Ca5MgN8O2Zn8 in P63mc, #186 / DFT (r2SCAN) / ρ 4.99 g cm⁻³ / ΔE vs. competing phases 30 meV/atom / cohesive energy per atom 3.77 eV/atom
δ-gallium selenide in P63mc, #186 / r²SCAN+rVV10 / ρ 5.03 g cm⁻³ / ΔE vs. competing phases -90 meV/atom / cohesive energy per atom 3.54 eV/atom; vs experimental value: GaSe (hexagonal): density = 5.03 g/cm³ (300 K)
GeHf2O8Sn in I-42m, #121 / DFT (r2SCAN) / ρ 8.67 g cm⁻³ / cohesive energy per atom 6.30 eV/atom
LaPtRh3SbTe3Y3 in Amm2, #38 / r²SCAN+rVV10 / ρ 8.28 g cm⁻³ / cohesive energy per atom 5.51 eV/atom